When a (001) film of CaCo4Sn6 (about 9 Å thick (on the ordered crystal's own axes)) is calculated with DFT (PBEsol), the lattice constant a is 6.626 Å, the mean distance to the nearest neighbour is 2.564 Å and the height between the outermost atoms is 8.830 Å.
When Si5CGe4 (I-4) is calculated with r2SCAN meta-GGA, the lattice constant a is 8.344 Å, the lattice constant c is 5.303 Å, the density is 3.985 g/cm³, the mean distance to the nearest neighbour is 2.157 Å and the mean distance from Si to its nearest neighbour is 2.030 Å.
We ran r2SCAN meta-GGA on Sr9Sn3O2 (P-3m1) and found that its lattice constant a is 7.386 Å and its lattice constant c is 9.057 Å.
When Zr5Zn (P4/mmm, #123) is calculated with r2SCAN meta-GGA, the lattice constant a is 3.236 Å, the lattice constant c is 12.49 Å, the density is 6.617 g/cm³, the mean distance to the nearest neighbour is 3.048 Å and the shortest distance between two atoms is 2.908 Å.
When SrGa6 (P4/mmm, #123) is calculated with r2SCAN meta-GGA, the lattice constant a is 4.346 Å.
We ran r2SCAN meta-GGA on Al substituting for In in Y6FeIn2 (P-62m) (1 in 6) and found that its lattice constant a is 8.585 Å, its lattice constant c is 3.935 Å, its mean distance from the doped site to its 9 nearest neighbours is 3.262 Å and its change in volume per atom is -0.672 %.
When a substitutional Cu impurity at the Pd site (Cu_Pd) in Nb2Pd (P4/nmm, #129) (1 in 8) is calculated with r2SCAN meta-GGA, the lattice constant a is 3.299 Å, the lattice constant c is 9.306 Å, the mean distance from the doped site to its 14 nearest neighbours is 2.925 Å and the change in volume per atom is -0.704 %.
We ran r2SCAN meta-GGA on a substitutional Sr impurity at the Ca site (Sr_Ca) in CaYCuSTe2 (Cmcm, #63) (1 in 6) and found that its lattice constant a is 4.158 Å, its lattice constant b is 14.06 Å, its lattice constant c is 10.46 Å, its mean distance from the doped site to its 2 nearest neighbours is 3.032 Å and its change in volume per atom is 0.918 %.
We ran r2SCAN meta-GGA on a substitutional Li impurity at the Au site (Li_Au) in Co2AuSi4 (R-3m, #166) (1 in 4) and found that its lattice constant a is 3.694 Å, its lattice constant c is 24.66 Å, its mean distance from the doped site to its 8 nearest neighbours is 2.719 Å and its change in volume per atom is 0.728 %.
We ran r2SCAN meta-GGA on a substitutional Ga impurity at the Sn site (Ga_Sn) in PdAu2Sn3 (R-3c, #167) (16.7% Ga) and found that its lattice constant a is 7.239 Å, its lattice constant c is 16.89 Å, its mean distance from the doped site to its 6 nearest neighbours is 2.694 Å and its change in volume per atom is -2.869 %.
When a substitutional H impurity at the O site (H_O) (site 3 of 3) in strontium orthostannate (Sr2SnO4) (P42/ncm, #138) (1 in 16) is calculated with r2SCAN meta-GGA, the lattice constant a is 5.853 Å, the lattice constant c is 12.55 Å, the mean distance from the doped site to its nearest neighbour is 2.361 Å and the change in volume per atom is 2.599 %.
When Co2Ni (I4/mmm, #139) is calculated with r2SCAN meta-GGA, the lattice constant a is 2.472 Å, the lattice constant c is 10.50 Å, the density is 9.137 g/cm³, the mean distance to the nearest neighbour is 2.461 Å and the shortest distance between two atoms is 2.455 Å.
We ran r2SCAN meta-GGA on a substitutional Cs impurity at the K site (Cs_K) in K2HfTaO6 (Fm-3m, #225) (1 in 8) and found that its lattice constant a is 8.169 Å, its mean distance from the doped site to its 12 nearest neighbours is 2.948 Å and its change in volume per atom is 1.051 %.
When a substitutional P impurity at the N site (P_N) (next to 4 Ti) in ZrTi2N2O3 (C2/m, #12) (1 in 12) is calculated with HSE06 hybrid DFT, the lattice constant a is 10.22 Å, the lattice constant b is 3.968 Å, the lattice constant c is 9.981 Å, the mean distance from the doped site to its 4 nearest neighbours is 2.398 Å and the change in volume per atom is 2.636 %.
We ran r2SCAN meta-GGA on a substitutional Ta impurity at the Sn site (Ta_Sn) in rock-salt tin monotelluride (1 in 16) and found that its lattice constant a is 6.332 Å, its mean distance from the doped site to its 6 nearest neighbours is 2.939 Å and its change in volume per atom is -1.817 %.
We ran r2SCAN meta-GGA on Au4Ag3In2 (C2/m, #12) and found that its lattice constant a is 9.199 Å, its lattice constant b is 4.156 Å, its lattice constant c is 8.944 Å, its density is 13.56 g/cm³, its mean distance to the nearest neighbour is 2.915 Å and its β of the conventional cell is 106.2 °.
When BaH2At (Cm, #8) is calculated with DFT (PBEsol), the lattice constant a is 6.537 Å, the lattice constant b is 6.569 Å and the lattice constant c is 10.34 Å.
When As substituting for S (site 6 of 8) in Hf5S8Se2 (P3m1) (1 in 24) is calculated with r²SCAN+D3(BJ), the lattice constant a is 3.655 Å, the lattice constant c is 29.61 Å, the mean distance from the doped site to its 3 nearest neighbours is 2.631 Å and the change in volume per atom is -0.318 %.
We ran r²SCAN+D3(BJ) on As substituting for Te (site 2 of 4) in W3VS4Te4 (P3m1) (1 in 16) and found that its lattice constant a is 3.325 Å, its lattice constant c is 26.50 Å, its mean distance from the doped site to its 3 nearest neighbours is 2.482 Å and its change in volume per atom is -0.882 %.
When Ru6CoCuAl8 (P4/mmm, #123) is calculated with r2SCAN meta-GGA, the lattice constant a is 4.184 Å and the lattice constant c is 11.89 Å.
When Ni substituting for Au (site 2 of 3) in Sr2Au4CuSi3 (P-4m2) (1 in 12) is calculated with r2SCAN meta-GGA, the lattice constant a is 4.405 Å, the lattice constant c is 10.08 Å, the mean distance from the doped site to its 4 nearest neighbours is 2.384 Å and the change in volume per atom is -1.542 %.
We ran r2SCAN meta-GGA on Th7Te12 (P-6, #174) and found that its lattice constant a is 12.57 Å and its lattice constant c is 4.384 Å.
When a substitutional Mg impurity at the Fe site (Mg_Fe) in isoferroplatinum (FePt3) (1 in 8) is calculated with DFT (PBEsol) (remark: not the ground state), the lattice constant a is 3.862 Å, the mean distance from the doped site to its 12 nearest neighbours is 2.762 Å and the change in volume per atom is 0.458 %.
We ran r2SCAN meta-GGA on a substitutional Mg impurity at the In site (Mg_In) in BaInBi4 (F-43m, #216) (1 in 4) and found that its lattice constant a is 9.448 Å, its mean distance from the doped site to its 16 nearest neighbours is 3.953 Å and its change in volume per atom is -0.181 %.
When a substitutional P impurity at the Te site (P_Te) (4-fold site) in Rh3Te8 (R-3, #148) (1 in 24) is calculated with r2SCAN meta-GGA, the lattice constant a is 9.167 Å, the lattice constant c is 11.11 Å, the mean distance from the doped site to its 4 nearest neighbours is 2.550 Å and the change in volume per atom is -2.057 %.
We ran HSE06 hybrid DFT on Cu substituting for Si in Lu2Si2O7 (C2/m) (1 in 6) and found that its lattice constant a is 6.796 Å, its lattice constant b is 8.906 Å, its lattice constant c is 4.768 Å, its mean distance from the doped site to its 4 nearest neighbours is 1.781 Å and its change in volume per atom is 1.559 %.
When Na substituting for Pd in delafossite PdCoO2 (R-3m) (1 in 7) is calculated with r2SCAN meta-GGA, the lattice constant a is 2.833 Å, the lattice constant c is 17.85 Å, the mean distance from the doped site to its 2 nearest neighbours is 2.089 Å and the change in volume per atom is 1.087 %.
We ran DFT (PBEsol) on a substitutional Sn impurity at the Tl site (Sn_Tl) in Y3Tl (R-3m, #166) (under +0.75% of biaxial strain in the (111) plane, 1 in 9) and found that its lattice constant a is 6.816 Å, its lattice constant c is 8.241 Å, its mean distance from the doped site to its 12 nearest neighbours is 3.378 Å and its change in volume per atom is -0.122 %.
When a substitutional Ti impurity at the Ta site (Ti_Ta) (site 1 of 2) in Ta3AlB8 (P6/mmm, #191) (1 in 12) is calculated with r2SCAN meta-GGA, the lattice constant a is 3.042 Å, the lattice constant c is 13.41 Å, the mean distance from the doped site to its 12 nearest neighbours is 2.400 Å and the change in volume per atom is -0.479 %.
When a substitutional Re impurity at the Co site (Re_Co) in L12 CoPt3 (1 in 8) is calculated with DFT (PBEsol), the lattice constant a is 3.841 Å, the mean distance from the doped site to its 12 nearest neighbours is 2.719 Å and the change in volume per atom is 0.821 %.
When ST12 germanium is calculated with r2SCAN meta-GGA, the lattice constant a is 5.946 Å, the lattice constant c is 7.096 Å, the density is 5.768 g/cm³, the mean distance to the nearest neighbour is 2.484 Å and the mean distance from Ge to its 4 nearest neighbours is 2.494 Å. As measured, it has a = 5.93, c = 6.98 Å (st12) and a density of 5880 kg/m³ (γ, tP12, metastable, decompressed from high pressure).
When a substitutional Hg impurity at the Ag site (Hg_Ag) in chalcopyrite silver aluminum disulfide (1 in 8) is calculated with r2SCAN meta-GGA, the lattice constant a is 5.791 Å, the lattice constant c is 10.30 Å, the mean distance from the doped site to its 4 nearest neighbours is 2.742 Å and the change in volume per atom is 1.652 %.